Calculated properties

Compound	Space group	Case	Theory	Remark	Result
a-SiO2 (4.1 OH/nm²)	-	reaction O-[C4H12NSi]* + HfCp2Me2 → O-Hf(C5H5)2Me* + [C4H12NSi]Me (HfCp2Me2 = bis(cyclopentadienyl)dimethylhafnium) at a full inhibitor layer of bis(dimethylamino)dimethylsilane (bound by SiMe2(NMe2)2 + H* → SiC4H12N* + C2H7N; 2.1 per nm²), 1.45 nm² supercell, gas pressure 10 Pa	transition-state theory on ωB97M-V//r²SCAN+rVV10	not checked against measurements; a higher saddle may lie on the way; from a constrained structure, not a true saddle; one patch of a glass that a learned potential made; the slab has a lower form; with estimated vibrations	log10 of the net rate per site in s⁻¹ at 150 °C, for this reaction in the absence of competing ones -25.1; log10 of the net rate per site in s⁻¹ at 250 °C, for this reaction in the absence of competing ones -20.8; log10 of the net rate per site in s⁻¹ at 350 °C, for this reaction in the absence of competing ones -17.8
the reaction Ta(CH3)3Cl2* + SiI3* → Ta(CH3)3Cl* + SiClI3* on Si-terminated TaSi2(10-12)	-	-	rev-vdW-DF2	-	breaking Ta-Cl bond distance at the TS 3.34 Å; d(Cl–Si) at the transition state for the incipient bond 2.23 Å; rigid-slab imaginary frequency at the first-order saddle point, given as a positive number 100 1/cm; net Bader charge of the adsorbate at the transition state -0.93 e; zero-point energy correction to the forward activation energy -0.02 eV
Ir	Fm-3m	compressed along the [111] axis, cell otherwise free to relax	DFT-PBEsol	past the first instability in r2SCAN	σ_true (compression positive) at compressive strain ε = 10% 84.4 GPa; σ_true (compression positive) at compressive strain ε = 12% 98.9 GPa; σ_true (compression positive) at compressive strain ε = 14% 106.9 GPa; σ_true (compression positive) at compressive strain ε = 14.6% 107.5 GPa; σ_true (compression positive) at compressive strain ε = 16% 105.6 GPa; σ_true (compression positive) at compressive strain ε = 18% 52.2 GPa
tetragonal SrTiO3	-	Al_Ti, charge +1, spin 1, about C1 symmetry, nucleus: O with 1 Al at 1.87 Å, 1 Ti at 2.04 Å and 4 Sr at 2.76 to 2.81 Å, 2.58 Å from the atom with the most spin	r²SCAN on HSE06 geometries	some of the distortion may be the host's own	CQ(¹⁷O) -1.27 MHz; ∫(ρ↑ − ρ↓) dV over the atom's Voronoi cell 0.257 electrons
baddeleyite (ZrO2)	-	Os_Zr, spin-polarized, total moment 2 μB at charge state 0 and 1 μB at charge state -1	DD-r²SCAN	the host also self-traps holes; such values missed their lab check	vertical optical emission energy, defect to valence band, charge -1 before capture 3.05 eV; optical ionization energy (vertical) for hole detrapping from charge 0 4.81 eV
4H-SiC	-	Cr_Si, Wyckoff 2b site, 4-fold coordinated by C, mean neighbour distance 1.89 Å	DD-RSH-CAM	this method missed its lab check	highest stable defect charge state 0.00 e
dissociative electron ionisation of an isolated AsHF molecule into AsH⁺, atomic fluorine and 2 outgoing electrons	-	-	ωB97M-V//ωB97X-D3(BJ)	not checked against measurements	thermochemical threshold at 0 K 13.67 eV
gas-phase dissociative electron attachment e⁻ + SiMeF3 → SiF3⁻ + CH3	-	-	B2GP-PLYP-D3(BJ)//ωB97X-D3(BJ)	not checked against measurements	thermochemical threshold at 0 K 1.96 eV
Cl:Si(001)-2×1	-	band of the antisymmetric Si-Cl stretch of Cl bonded to Si (2 modes per cell) at the reacting site after the step SiCl2(g) + Cl* → SiCl3* (at a surface Ge atom next to Si), 2.4 nm² supercell	DFT-PBEsol	the product may have lower forms	harmonic vibrational frequency (intensity-weighted average) 578 1/cm
gas-phase reaction GaH2(NEtMe) → GaH(NEtMe) + H	-	-	CCSD(T)//PBE0-D3(BJ)	not checked against measurements	DH_298 (bond dissociation enthalpy) 347.3 kJ mol⁻¹
pristine TiN(100)	-	reaction [C4H9S]* + MoOCl4 → Cl* + [C4H9S]MoOCl3 at a full inhibitor layer of butanethiol (bound by BuSH → C4H9S* + ½ H2; 5.6 per nm²), 1.78 nm² supercell, gas pressure 10 Pa	transition-state theory on r²SCAN+rVV10	not checked against measurements; from a constrained structure, not a true saddle; in the adsorbed product the ligand only bridges to the surface; other bonds change too; the products lie above the transition state; the reference layer relaxed to a lower form; the top may be a constrained point on the way into the layer; with estimated vibrations	base-10 logarithm of the reverse rate coefficient in s⁻¹ at 400 °C 5.3
the gas-phase reaction Ca(allyl)2 → Ca(allyl) + allyl	-	-	ωB97M-V//PBE0-D3(BJ)	not checked against measurements	DH_298 (bond dissociation enthalpy) 259.5 kJ mol⁻¹; free energy change ΔG for the reaction at 298 K, 1 bar 209 kJ mol⁻¹; free energy change ΔG for the reaction at 500 K, 1 bar 173 kJ mol⁻¹; free energy change ΔG for the reaction at 700 K, 1 bar 137 kJ mol⁻¹
Al in place of one Si atom in the top plane of the Si-terminated Mo3Si(110) surface	-	-	rev-vdW-DF2	-	height of Al relative to the top atomic plane of the clean surface 0.18 Å; off-site displacement of Al 0.19 Å; closest aluminum–molybdenum contact distance 2.68 Å; QTAIM charge of Al 0.61 e; Δr_max (host atoms) 0.05 Å
gas-phase reaction GeMeF3 → GeF3 + Me	-	-	ωB97M(2)//PBE0-D3(BJ)	-	DH_298 (bond dissociation enthalpy) 365.7 kJ mol⁻¹
amorphous In-Ga-Zn-O (In:Ga:Zn = 2:2:1)	-	Ga atom (bonded to 4 O; 3.18 Å from the defect) at interstitial H (charge -1; as a hydroxyl; nearest metals Ga at 2.7 Å, Zn at 2.7 Å, In at 2.9 Å, In at 2.9 Å and In at 3.1 Å)	LAK on r²SCAN geometries	such values missed their lab check; a learned potential made the glass; metals trap two of the electrons, and in HSE06 such forms are almost never as stable as charge +1	quadrupole interaction constant C_Q of the ⁷¹Ga nucleus -12.2 MHz
InGaZnO4 in the amorphous phase	-	In atom (bonded to 6 O; 3.69 Å from the defect) at an O vacancy holding one H (charge -1; as H on metal; the missing O was bonded to 1 In, 1 Ga and 1 Zn; nearest metals In at 1.5 Å, Ga at 1.6 Å, Ga at 2.6 Å, Ga at 3.5 Å and Ga at 3.6 Å)	LAK on r²SCAN geometries	such values missed their lab check, which had only other elements; a learned potential made the glass; the structure isn't a minimum in HSE06; metals trap two of the electrons, and in HSE06 such forms are almost never as stable as charge +1	¹¹⁵In nuclear quadrupole coupling constant (C_Q) -107 MHz
B3 AlAs	-	Sn_Al, +1 charge state, 1 × 10²⁰ defects per cm³, excluding phonon scattering by free carriers	HSE06 (partly with r²SCAN force constants) + T-matrix and Boltzmann transport	the same calculation in r2SCAN missed its lab check on dopants that give free carriers; the defect's scattering is probably a little low	lattice thermal conductivity κL at 200 K 54.0 W/mK; lattice thermal conductivity κL at 400 K 31.8 W/mK; lattice thermal conductivity κL at 600 K 22.8 W/mK
gas-phase electron-impact dissociative ionization e + Se(SiH3)2 → Se(SiH3)⁺ + SiH3 + 2e	-	-	ωB97M-V//ωB97X-D3(BJ)	not checked against measurements	thermochemical threshold at 0 K 12.34 eV
an isolated pair of neutral Cr and Ta atoms	-	lowest electronic state found, spin-unrestricted	scalar-relativistic MP2	unlike r2SCAN's	number of unpaired electrons (nα − nβ) at r = 0.4 Å 1
gas-phase dissociation SiCl2(PMe3)⁻ → SiCl2⁻ + PMe3	-	-	ωB97M-V//ωB97X-D3(BJ)	not checked against measurements	fragmentation energy at 0 K 0.08 eV
a free-standing (100) film of 6 cation layers cut from cubic (fluorite, Fm-3m) CeO2	-	with 4 H2O taken up on each face per 29 Å² cell	r²SCAN+rVV10	not checked against measurements	mean bond length in cation plane 1 from each surface, averaged over both sides 2.356 Å; mean bond length in cation plane 2 from each surface, averaged over both sides 2.347 Å; mean bond length in cation plane 3 from each surface, averaged over both sides 2.350 Å
gas-phase reaction Ba(OAc)2 → Ba(OAc) + OAc	-	-	a collision-limit estimate on r²SCAN-D4//PBE0-D3(BJ)	not checked against measurements	log₁₀ of the upper-bound high-pressure-limit rate coefficient in s⁻¹ at 200 °C -35.2; log₁₀ of the upper-bound high-pressure-limit rate coefficient in s⁻¹ at 300 °C -25.8; log₁₀ of the upper-bound high-pressure-limit rate coefficient in s⁻¹ at 400 °C -19.2
unsupported (111) nanosheet comprising 5 cationic layers of orthorhombic Pca21-HfO2	-	polar axis along c, 4 O per surface replaced by 2 F each, per 45 Å² cell	r²SCAN+rVV10	not checked against measurements	mean bond distance from O to its 3 nearest-neighbor cations at the surface the polarization points toward 2.05 Å; average q_Bader of O bound to 3 cations (P+ face) -1.25 e; mean bond distance from O to its 4 nearest-neighbor cations at the surface the polarization points toward 2.19 Å; average q_Bader of O bound to 4 cations (P+ face) -1.33 e
Si-site-doped SiGe (F-43m) with 7.3×10²⁰ Sn atoms per cm³ (3.12% of that sublattice)	-	long-range-ordered alloy, regularly spaced neutral dopants, constrained to the pristine r2SCAN cell, no SO coupling	HSE06 on r²SCAN geometries	this method missed its lab check	calculated energy gap change due to doping, between the band edges of host character -0.036 eV
F_O in a-In2O3	-	+1 charge state, F as fluoride coordinated to three In atoms at 2.19, 2.26 and 2.44 Å	DFT-r2SCAN	a learned potential made the glass	highest harmonic vibrational frequency of the defect atoms (host fixed) 372 1/cm; AIM charge q(F) of that atom -0.81 e
non-crystalline Al2O3 carrying 7.2 fluorine atoms per nm² of surface	-	C atom (bonded to 3 H and Al; one of 2 alike) of intact adsorbed AlMe3, adsorbed at a surface density of 0.90 × 10¹⁴ per cm²	PBEsol ΔSCF on r²SCAN+rVV10 geometries	its lab check passed, but had no case like this; one small patch, and a learned potential made the glass; the surface is metastable, as it has a lower form; partly dissociated, with a bond stretched by over 18%; at best metastable, as a reacted form is lower; a bond of the surface opens	C 1s binding energy (referenced to the vacuum level of the adsorbate-free surface, calibrated to one measured line) 289.82 eV
gaseous AlCl(NH3)	-	name: amminechloroaluminium	B2GP-PLYP-D3(BJ)//ωB97X-D3(BJ)	not checked against measurements; the ion is at best metastable; a dipole-bound anion wouldn't show in this basis	adiabatic electron affinity for forming the anion as weakly bound fragments -0.16 eV
free pair of neutral nickel and tellurium atoms	-	lowest state found, V(r)/(Z_1Z_2e²/4πε_0r)	scalar-relativistic r²SCAN	not checked against measurements	screening function χ at an internuclear separation of 2.2 Å -0.000317
H2 on amorphous Si3N4 (4.3 NH2 and 4.3 NH per nm²)	-	adsorbed without dissociation, 0.86/nm²	r²SCAN+rVV10	one small patch, and a learned potential made the glass; the surface is metastable, as it has a lower form	surface distortion energy 0.00 eV; adsorbate strain energy (distortion/interaction analysis) 0.00 eV; adsorbate-slab interaction energy, excluding deformation energies -0.10 eV; nonlocal dispersion contribution to the adsorption energy -0.05 eV; change in zero-point energy upon adsorption 0.07 eV; highest normal-mode wavenumber of the adsorbate in the harmonic approximation 4293 1/cm
reaction Rh(cyclo[CH2CHCHCHCHCH])(EtCp)* → Rh(EtCp)* + cyclo[CH2CHCHCHCHCH]* on Rh(211)	-	-	r²SCAN+rVV10//rev-vdW-DF2	this method puts whole depositions too far uphill; a bond is so stretched that an adsorbate may be little more than its pieces; the slab's lower magnetic state isn't used	ΔrE for separately adsorbed species -0.40 eV
amorphous In-Ga-Zn-O (In:Ga:Zn = 2:1:1)	-	In atom (neighbours O at 2.04, 2.11, 2.13 and 2.13 Å; H at 1.86 Å; nearest metal In at 3.27 Å; 1.86 Å from the defect) at interstitial H (charge 0; as H on metal; nearest metals In at 1.9 Å, Ga at 2.5 Å, In at 3.0 Å, Zn at 3.2 Å and In at 3.3 Å)	DFT-r2SCAN	a learned potential made the glass; the structure isn't a minimum in HSE06; this method's Ga and In couplings were 30 to 70% too small in two measured radicals; the isotropic part lacks core polarization; this form is never the stable one in HSE06	¹¹⁵In Fermi contact hyperfine coupling -559 MHz; weakest principal hyperfine coupling to the indium-115 nucleus -507 MHz; second-strongest principal hyperfine coupling to the indium-115 nucleus -576 MHz; strongest principal hyperfine coupling to the indium-115 nucleus -593 MHz
one Na atom on free-standing pristine monolayer 1H-MoS2, at 4% biaxial tension	-	where it lands, in a periodic sheet of 81 atoms	HSE06+rVV10 on r²SCAN+rVV10 geometries	the spin state depends on the k-mesh	top filled electronic level, measured from the vacuum level on the side where the atom sits -4.55 eV; bottom empty electronic level, measured from the vacuum level on the side where the atom sits -4.23 eV